- zircon-type ZrSiO₄, Si vacancy, charge 0, spin 1, about C1 symmetry, nucleus: Zr with 8 O at 1.97 to 2.37 Å, 4.27 Å from the atom with the most spin: HSE06 (remark: a lower, rearranged state exists; the state is in doubt; the isotropic part is numerically unsure by about 3 MHz; the isotropic part lacks core polarization) zirconium-91 principal hyperfine coupling (smallest in magnitude) -2.93 MHz, ⁹¹Zr principal hyperfine coupling constant of intermediate magnitude -3.00 MHz, largest-magnitude principal value of the ⁹¹Zr hyperfine tensor -4.66 MHz
- monoclinic zirconium oxide, O self-interstitial next to a Si substitutional on Zr, charge +1, spin 1/2, about C1 symmetry, nucleus: Zr with 8 O at 2.04 to 2.71 Å, 2.71 Å from the atom with the most spin: HSE06 (remark: the isotropic part is numerically unsure by about 3 MHz; the isotropic part lacks core polarization) zirconium-91 principal hyperfine coupling (smallest in magnitude) 2.49 MHz, ⁹¹Zr principal hyperfine coupling constant of intermediate magnitude 2.83 MHz, largest-magnitude principal value of the ⁹¹Zr hyperfine tensor 3.47 MHz